Computed values

| Compound | Symmetry | Case | Method | Remark | Result |
|---|---|---|---|---|---|
| SnSi2 | I4/mmm | (110) surface, 7.1 Å film | SCAN | doubtful: it includes the strain energy of another functional's geometry | surface energy γ 0.61 J/m^2 |
| ScAlAs2 | R-3m | Sn substitutional on Al, 1 in every 7 substituted | vdW-DF | doubtful: it includes the strain energy of another functional's geometry | energy of substitution 1.20 eV |
| (110) Mn3Al surface | Fm-3m | 8.1 Å thick film | SevenNet-l3i5 (machine-learned potential) | not the ground state | surface energy γ 1.62 J/m^2 |
| In2PSb | P3m1 | neutral missing In atom (next to 1 P and 3 Sb), 36-atom supercell | r²SCAN | doubtful | density of states within about 0.4 eV of the Fermi energy 0.192 states/eV per atom |